Formula	Space group	Case	Functional	Remark	Result
orthorhombic La₄PdPt₃	Pmm2	-	r2SCAN	-	interband ε2 (0.5 eV) 33; interband ε2 (0.75 eV) 20; interband ε2 (1 eV) 13; interband ε2 (1.25 eV) 10; interband ε2 (1.5 eV) 10; interband ε2 (2 eV) 13
cubic Cs₂AgBiF₆	Fm3̄m	-	r2SCAN	-	formation energy -2.48 eV per atom
hexagonal Nb₄AuInC₂	P6̄m2	-	r2SCAN	-	unscreened plasma energy of free electrons 3.57 eV; least unscreened plasma energy over polarisations 2.44 eV; lowest plasmon 17.09 eV; plasmonic quality −ε1/ε2 at 633 nm 0.04; sunlight absorbed by an opaque piece 43 %; daylight through a 10 nm film 24 %
trigonal CsLiVCl₆	P312	-	r2SCAN+U+rVV10 shifted to the HSE06 gap	-	refractive index at 589 nm (across c) 1.92; refractive index at 589 nm (along c) 1.89
Ni15O16	R-3m	-	r2SCAN+U	-	mean Bader basin volume (Ni) 8.2 Å³; mean Bader basin volume (O) 10.3 Å³
hexagonal Y₈RhGa₃	P6₃mc	-	r2SCAN	-	volume 25.8 Å³ per atom
orthorhombic Sr₂Zn₃Al₅	Ibam	-	r2SCAN	-	wavelength (dip in reflectance) 510 nm; reflectance (dip in reflectance) 52 %
tetragonal Ta₂Co₂Ir	P4/mbm	-	r2SCAN	-	nearest neighbours (Co–Co) 2.27 Å; nearest neighbours (Ta–Co) 2.45 Å; nearest neighbours (Co–Ir) 2.70 Å
trigonal NdPmO₂S	P3m1	-	r2SCAN	-	electron mass (in the ab plane) 0.60 m_e; electron mass (along c) 0.84 m_e
β-rhenium(IV) chloride	-	-	r2SCAN+rVV10	-	volume 23.7 Å³ per atom
triclinic AgOs₂F₁₂	P1̄	-	r2SCAN+rVV10	-	mean Bader charge (Ag) 1.10 e; mean Bader charge (Os) 2.83 e; mean Bader charge (F) -0.56 e
trigonal Cu₂MnSbO₄	P3̄m1	-	r2SCAN+U	-	plasma frequency 1.40 eV; rms Fermi velocity 1.89 ×10⁵ m/s; resistivity times mean free path 55.4 ×10⁻¹⁶ Ω m²; lowest plasma frequency 0.45 eV; highest plasma frequency 1.68 eV; resistivity times mean free path along best axis 39.9 ×10⁻¹⁶ Ω m²
monazite-type neodymium(III) arsenate	-	-	r2SCAN	4f levels left out	calculated least direct gap 5.10 eV
tetragonal MgHf₃Pd₁₂	P4/mmm	-	r2SCAN	-	resistivity times mean free path along worst axis 41.1 ×10⁻¹⁶ Ω m²
orthorhombic Y₅Si₃N₉	Cmce	-	r2SCAN	-	volume 12.6 Å³ per atom
tetragonal SrY₄Ag₅	P4/mmm	-	r2SCAN	-	volume 24.8 Å³ per atom
V6IrAs	Pm-3	-	r2SCAN	-	plasma frequency 2.52 eV; rms Fermi velocity 1.84 ×10⁵ m/s; resistivity times mean free path 15.5 ×10⁻¹⁶ Ω m²
tetragonal CrMnFe	I4mm	-	r2SCAN	-	site moments (Cr) -2.33 μB; site moments (Mn) 3.27 μB; site moments (Fe) 2.80 μB
C22H14N4O4	P-1	-	r2SCAN+rVV10	-	elastic constant (C11) 24.9 GPa; elastic constant (C12) 24.6 GPa; elastic constant (C13) 5.0 GPa; elastic constant (C22) 30.1 GPa; elastic constant (C23) 9.0 GPa; elastic constant (C33) 38.2 GPa
monoclinic ordered RuI₁.₅Br₁.₅	Pm	-	r2SCAN+rVV10	-	nearest neighbours (Ru–Br) 2.47 Å; nearest neighbours (Ru–I) 2.65 Å
tetragonal NiFeSe₂	P4̄m2	-	r2SCAN+rVV10	-	field gradient Vzz (Se) 8.73 ×10²¹ V/m²; field gradient's asymmetry (Se) 0.65
tetragonal Ag₂CuSb	P4/mmm	-	r2SCAN	-	formation energy 0.13 eV per atom
tetragonal PbBiNpO₆	P4₂nm	-	r2SCAN + spin-orbit coupling	-	valence spin splitting 1 meV; valence spin splitting coefficient α 0.06 eV Å; conduction spin splitting 2 meV
CaAg2Ga2	I4/mmm	-	r2SCAN	-	shear modulus 18.2 GPa; Young's modulus 50.2 GPa; Poisson ratio 0.38; density 6.41 g/cm³; hydrostatic bulk modulus 65.4 GPa; universal anisotropy index 1.2
tetragonal Mg₂Ir₅ZnP₂	P4/mbm	-	r2SCAN	-	interband ε2 (0.5 eV) 94; interband ε2 (0.75 eV) 49; interband ε2 (1 eV) 27; interband ε2 (1.25 eV) 27; interband ε2 (1.5 eV) 19; interband ε2 (2 eV) 15
ScGa4	Imma	-	r2SCAN	-	colour CIELAB (L*) 88; colour CIELAB (a*) 0.00; colour CIELAB (b*) 1; colour CIELAB (C*) 2
Zr4Bi2Sb	I-42d	121Sb Mössbauer spectrum	r2SCAN	-	isomer shift against InSb (Sb) 1.99 mm/s; quadrupole coupling (Sb) -2.35 mm/s; field gradient Vzz (Sb) 5.37 ×10²¹ V/m²; field gradient's asymmetry (Sb) 0.00
orthorhombic LaIrAl	Pnma	-	r2SCAN	-	unscreened plasma energy of free electrons 2.99 eV; least unscreened plasma energy over polarisations 2.70 eV; lowest plasmon 14.44 eV; sunlight absorbed by an opaque piece 48 %; daylight through a 10 nm film 22 %; width of hyperbolic range 0.00 eV
monoclinic Na₃VSiO₄(BO₃)	P2₁/m	-	r2SCAN+U	-	formation energy -2.55 eV per atom
monoclinic NaSrFe₂Cl₈	C2/m	-	r2SCAN+U+rVV10	-	states at the Fermi level per eV per atom of its element (Sr 4d) 0.050; states at the Fermi level per eV per atom of its element (Fe 3d) 4.12; states at the Fermi level per eV per atom of its element (Cl 3p) 0.21
monoclinic Ca₂Au₂Al	C2/m	-	r2SCAN	-	resistivity times mean free path along worst axis 26.8 ×10⁻¹⁶ Ω m²
orthorhombic Ba₂MnGaS₅	Cmc2₁	-	r2SCAN+rVV10	-	electron mass (along b) 0.68 m_e; electron mass (along a) 7.2 m_e